First-principles data

At the ωB97X-D3(BJ) level, the gas-phase protolysis ZnCl2 + N2H4 → Zn(NH2NH)Cl + HCl shows a newly formed Zn–N bond distance in product 1 of 1.80 Å, a MBO(Zn–N) for the new bond in the first product of 1.08, a charge on Zn in the first product from Hirshfeld population analysis of 0.56 e, an interatomic distance R(H-Cl) of the newly created bond in the second product of 1.28 Å and a H–Cl Mayer bond order in the second product (new bond) of 0.99.